Simulation summary

HISS run on D019 AlTi3, biaxially strained by -1.2% in the (10-10) plane finished: strain energy Es = 1.925 meV/atom, average of the two in-plane principal stresses (tension taken as positive) = -2.344 GPa
DFT (r2SCAN) run on Ru6Al5Ga3 (space group Pm), on the lattice of Co6Al5Ga3 finished: avg. NN distance rNN = 2.373 Å, mean first-shell distance at the Ru site = 2.572 Å
vdW-DF3-opt2 run on hexagonal GaHfZn (space group P6_3/mmc) finished: calculated bandgap energy = 0.00 eV
GW (G0W0 from PBE) run on In2Ga2P3As (space group Pm), +1.5% biaxial strain in the (001) plane finished: calculated bandgap energy = 0.75 eV
DFT (PBEsol) run on orthorhombic Nb2Ni5Pd5 (space group Pmmm) finished: reflectivity R(λ = 589 nm) = 63.81 %, index of refraction at 589 nm = 4.249, 589 nm extinction coefficient = 4.406, index of refraction at 193 nm = 1.027, 193 nm extinction coefficient = 2.073
DFT-LDA run on triclinic C8H5ClAs4 (space group P-1) (remark: doubtful: it includes the strain energy of another functional's geometry) finished: formation energy per atom = 0.38 eV/atom
WC run on orthorhombic Al2Ni5Zn (space group Cmmm) finished: density of electronic states g(E) within roughly 0.2 eV on either side of the Fermi level = 0.296 states/eV per atom
DFT (PBEsol) run on cubic InNi4U (space group F-43m), uniaxial strain ∥ [110]: +1% finished: magnetic moment = 0.04 μB/atom
PBEsol+SOC run on ErPt2Zn3 (space group P6/mmm) finished: calculated bandgap energy = 0.00 eV
DFT (PBEsol) run on rhombohedral AlLaO6P2 (space group R-3m) (remark: doubtful) finished: electron effective mass = 6.49 m_e
DFT (r2SCAN) run on TiSiC2 (space group P63mc), -1.5% uniaxial strain along [11-20] (remark: doubtful) finished: electron effective mass = 0.67 m_e
DFT (PBEsol) run on hexagonal Ag2Pb3 (space group P6_3/mmc) (remark: without LO-TO splitting) finished: highest phonon wavenumber at q = 0 (without LO–TO splitting) = 132 cm^-1
MACE-MPA-0 (machine-learned potential) run on rhombohedral CdMg7O8 (space group R-3m) finished: volume per atom = 10.1 Å^3/atom
hybrid DFT (HSE06) run on rhombohedral Bi2CuK5 (space group R-3m) finished: calculated smallest valence-to-conduction band gap at the same k-point = 0.885 eV, directionally averaged hole effective mass (harmonic mean) = 0.808 m_e
DFT (PBEsol) run on CoRh6Pd (space group P4/mmm) finished: volume per atom = 13.3 Å^3/atom
SevenNet-l3i5+D3(BJ) (machine-learned potential) run on triclinic GeP4SnZn2 (space group P1) finished: formation energy per atom = -0.18 eV/atom